## reaction cod* → cyclo[CH2CH2CHCHCH2CHCHCH]* + H* on Al/Ir-terminated IrAl(110), cod: 1,5-cyclooctadiene
rev-vdW-DF2 results
remark: this method missed its lab check
E<sub>a</sub> from the adsorbed reactant: 0.80 eV
E<sub>a</sub>,app (from the gas-phase reactant): -1.05 eV

## SiFN(CH<sub>3</sub>)<sub>2</sub>(ads) → SiN(CH<sub>3</sub>)<sub>2</sub>(ads) + F(ads) on Si-terminated RhSi(011) (MnP type, axes b < a < c)
r²SCAN+rVV10//rev-vdW-DF2 results
remark: the same calculation in rev-vdW-DF2 missed its lab check
E<sub>a</sub> from the adsorbed reactant: 0.97 eV

## HCO* → CO* + H* on C49 TiSi<sub>2</sub>(021) (Si-terminated, a < c < b setting)
RPBE//rev-vdW-DF2 results
E<sub>a</sub> from the adsorbed reactant: 1.12 eV

## the reaction CH2N* → CH2* + N* on Mo(110)
RPBE//rev-vdW-DF2 results
E<sub>a</sub> from the adsorbed reactant: 1.05 eV